Calculated properties

We ran PET-OMat-S (machine-learned potential) on NbHf2AlO8 in I-4 and found that its lowest zone-center optical phonon frequency (negative if imaginary) is 82.42 1/cm.

When Hf2ScKO6 in Amm2 is calculated with GGA-PBEsol (remark: doubtful: it includes the strain energy of another functional's geometry), the E_f is -3.3 eV atom⁻¹.